Computed values

According to r2SCAN+rVV10, a top Zn atom (originally bonded to 5 F) carrying 2 acnac (the surface has 2 F fewer; acnac = 4-iminopent-2-en-2-olate) on (110) ZnF2 (simulation cell with a 1.65 nm² cross-section parallel to the surface) (remark: a state may be metastable) has a q_Bader(Zn) of 1.50 e, a total Bader charge on the ligands of -1.12 e, an outward shift of the Zn atom of 0.18 Å, a shortest Zn–surface bond length of 2.00 Å and a number of bonds still linking the Zn atom to the surface of 4.
At the r2SCAN+rVV10 level, Zn_i in Al4Sb3As (space group P-43m) (ordered phase of the alloy) shows a Bader charge of the Zn atom in charge state +2 of 0.46 e, a Bader charge of the Zn atom in charge state +1 of 0.22 e and a Bader charge of the Zn atom in charge state 0 of -0.02 e.